{"formula": "5-atom copper cluster adsorbed on the (2×1)-reconstructed Si(100) surface passivated by one OH and one H per dimer, with all OH aligned on one side of the row", "case": "lowest total energy among the structures sampled, no cluster-surface reaction", "xc": "GGA-PBEsol", "remark": "the same calculation in r2SCAN+rVV10 missed its lab check; an atom lies within the surface; rests on an intact structure that is metastable against reacting with the surface", "energy per atom relative to the bulk metal [eV]": 1.07, "binding energy per atom against free atoms (positive if bound) [eV]": 3.01, "energy to split into adsorbed clusters of 3 and 2 atoms [eV]": 1.08}
{"formula": "a 4-atom Ru cluster on bare monoclinic HfO2(-111)", "case": "lowest form found, unreacted with the surface", "xc": "rev-vdW-DF2", "remark": "the same calculation in r2SCAN+rVV10 missed its lab check", "energy per atom relative to the bulk metal [eV]": 2.73, "binding energy per atom against free atoms (positive if bound) [eV]": 4.43, "energy to split into adsorbed clusters of 2 and 2 atoms [eV]": 2.70}
{"formula": "6-atom Rh cluster on α-cristobalite SiO2(101) with 4.9 F per 100 Å²", "case": "lowest total energy among the structures sampled, no cluster-surface reaction", "xc": "rev-vdW-DF2", "remark": "the same calculation in r2SCAN+rVV10 missed its lab check", "energy per atom relative to the bulk metal [eV]": 2.71, "binding energy per atom against free atoms (positive if bound) [eV]": 3.40}
{"formula": "cluster of 3 Ni atoms on freestanding single-layer MoS2 with one S vacancy per 16 top-layer S sites", "case": "lowest total energy among the structures sampled, no cluster-surface reaction", "xc": "GGA-PBEsol", "remark": "the same calculation in r2SCAN+rVV10 missed its lab check", "energy per atom relative to the bulk metal [eV]": 0.80, "binding energy per atom against free atoms (positive if bound) [eV]": 4.66}